formula & case & method & remark & length of the new Mo-O bond in the product [Å] \\
\hline
methylated amorphous SiO2 with 2.8 Si-CH3/nm² and 1.4 OH/nm² (model of SiOCH) & reaction O-H* + MoF6 → O-MoF5* + HF, 1.45 nm² cell & r²SCAN+rVV10 & one patch of a glass that a learned potential made; the slab may have a lower form & 1.83 \\